Simulation summary

ZrS (P4/nmm), W substituting for Zr, 25% W by r²SCAN -> unit-cell parameter a 3.506 Å, unit-cell parameter c 5.692 Å, average bond length at the dopant site (6 nearest neighbors) 2.684 Å, relative variation of the volume per atom -2.859 %